Q: What does r²SCAN give for an In atom (bonded to 5 O at 2.07 to 2.19 Å) in amorphous 1:2:1 indium-gallium-zinc oxide (defect-free, quenched sample 7) (remark: such values missed their lab check, which had only other elements; a learned potential made the glass; the sign means little, as η is near 1)?
A: The C_Q (e²qQ/h) of ¹¹⁵In is 262 MHz and the EFG asymmetry parameter η is 1.

Task: estimate the LAK on r2SCAN geometries result for an In atom (bonded to 7 O; to 6 O without the defect; 3.10 Å from the defect) at an O vacancy holding two H (charge +2; as one H on metal and a hydroxyl; the missing O was bonded to 1 In and 3 Zn; nearest metals Zn at 1.9 Å, Zn at 2.0 Å, In at 2.2 Å, Zn at 2.2 Å and Zn at 2.8 Å) in non-crystalline In-Zn oxide of metal composition In:Zn = 1:2 (remark: such values missed their lab check, which had only other elements; a learned potential made the glass).
Answer: C_Q (e²qQ/h) of ¹¹⁵In -179 MHz

Q: What does r²SCAN give for an In atom (bonded to 6 O; to 5 O without the defect; 3.85 Å from the defect) at interstitial H (charge +1; as a hydroxyl; nearest metals In at 2.3 Å, In at 2.6 Å, In at 2.7 Å, In at 2.9 Å and In at 3.3 Å) in amorphous In-Ga-Zn oxide (In:Ga:Zn = 3:1:1) (remark: such values missed their lab check, which had only other elements; a learned potential made the glass; includes a lasting rearrangement of the glass)?
A: The C_Q (e²qQ/h) of ¹¹⁵In is -197 MHz and the EFG asymmetry parameter η is 0.79.

Q: What does HSE06 on r2SCAN geometries give for an In atom (bonded to 5 O at 2.07 to 2.28 Å) in amorphous In-Ga oxide (In:Ga = 3:1) (defect-free, quenched sample 6) (remark: such values missed their lab check, which had only other elements; a learned potential made the glass)?
A: The C_Q (e²qQ/h) of ¹¹⁵In is -283 MHz.

Task: estimate the LAK on r2SCAN geometries result for an In atom (bonded to 6 O; 2.64 Å from the defect) at interstitial H (charge -1; as a hydroxyl; nearest metals In at 2.6 Å, In at 2.6 Å, In at 2.6 Å, Ga at 2.7 Å and Zn at 2.9 Å) in amorphous 5:1:6 indium-gallium-zinc oxide (remark: such values missed their lab check, which had only other elements; a learned potential made the glass; it may ionize in a larger cell; metals trap two of the electrons, and in HSE06 such forms are almost never as stable as charge +1; includes a lasting rearrangement of the glass).
Answer: C_Q (e²qQ/h) of ¹¹⁵In -322 MHz

Task: estimate the r²SCAN result for an In atom (bonded to 6 O; 3.55 Å from the defect) at interstitial H (charge -1; as a hydroxyl; nearest metals Ga at 2.5 Å, In at 2.7 Å, Ga at 2.9 Å, In at 2.9 Å and Ga at 3.1 Å) in amorphous 2:3:1 indium-gallium-zinc oxide (remark: such values missed their lab check, which had only other elements; a learned potential made the glass; metals trap two of the electrons, and in HSE06 such forms are almost never as stable as charge +1).
Answer: C_Q (e²qQ/h) of ¹¹⁵In -310 MHz and EFG asymmetry parameter η 0.54

Task: estimate the LAK on r2SCAN geometries result for an In atom (bonded to 6 O; 3.51 Å from the defect) at an O vacancy holding one H (charge -1; as H on metal; the missing O was bonded to 1 In and 3 Zn; nearest metals Zn at 1.7 Å, Zn at 1.9 Å, In at 2.0 Å, Zn at 2.1 Å and Zn at 3.3 Å) in amorphous 3:1:2 indium-gallium-zinc oxide (remark: such values missed their lab check, which had only other elements; a learned potential made the glass; it may ionize in a larger cell; metals trap two of the electrons, and in HSE06 such forms are almost never as stable as charge +1).
Answer: C_Q (e²qQ/h) of ¹¹⁵In -339 MHz

Task: estimate the LAK on r2SCAN geometries result for an In atom (bonded to 5 O; to 6 O without the defect; 2.36 Å from the defect) at an O vacancy holding one H (charge +1; as H on metal; the missing O was bonded to 4 In; nearest metals In at 1.9 Å, In at 2.4 Å, In at 2.4 Å, In at 2.8 Å and Zn at 3.5 Å) in non-crystalline In-Zn oxide of metal composition In:Zn = 2:1 (remark: such values missed their lab check, which had only other elements; a learned potential made the glass).
Answer: C_Q (e²qQ/h) of ¹¹⁵In -100 MHz

Task: estimate the r²SCAN result for an In atom (bonded to 6 O at 2.02 to 2.27 Å) in non-crystalline In-Ga oxide of metal composition In:Ga = 2:1 (defect-free, quenched sample 6) (remark: such values missed their lab check, which had only other elements; a learned potential made the glass).
Answer: C_Q (e²qQ/h) of ¹¹⁵In -210 MHz and EFG asymmetry parameter η 0.76

Q: What does r²SCAN give for an In atom (bonded to 4 O; to 5 O without the defect; 2.30 Å from the defect) at an O vacancy (charge +2; the missing O was bonded to 2 In and 1 Ga; nearest metals In at 2.3 Å, In at 2.4 Å, Ga at 3.3 Å, In at 3.4 Å and In at 3.6 Å) in non-crystalline In-Ga oxide of metal composition In:Ga = 1:1 (remark: such values missed their lab check, which had only other elements; a learned potential made the glass)?
A: The C_Q (e²qQ/h) of ¹¹⁵In is 298 MHz and the EFG asymmetry parameter η is 0.25.

Task: estimate the r²SCAN result for an In atom (bonded to 5 O at 2.03 to 2.33 Å) in amorphous In-Ga-Zn oxide (In:Ga:Zn = 5:1:3) (defect-free, quenched sample 5) (remark: such values missed their lab check, which had only other elements; a learned potential made the glass).
Answer: C_Q (e²qQ/h) of ¹¹⁵In 245 MHz and EFG asymmetry parameter η 0.30

Q: What does r²SCAN give for an In atom (bonded to 5 O at 2.08 to 2.43 Å) in amorphous 3:2:1 indium-gallium-zinc oxide (defect-free, quenched sample 4) (remark: such values missed their lab check, which had only other elements; a learned potential made the glass)?
A: The C_Q (e²qQ/h) of ¹¹⁵In is -262 MHz and the EFG asymmetry parameter η is 0.52.